DFT results

DFT-HSE06 predicts that the gold–gallium complex (Au_Si–Ga_Si) in diamond cubic Si (charge +1, spin 1/2, about Cs symmetry, nucleus: Au with 3 Si at 2.42 to 2.44 Å and 1 Ga at 2.64 Å, part of the defect, 2.42 Å from the atom with the most spin) (remark: transition-metal guests' couplings missed their lab check) has an isotropic part of the ¹⁹⁷Au hyperfine tensor of -46.5 MHz and a b(¹⁹⁷Au) (A∥ = A_iso + 2b) of 17.1 MHz.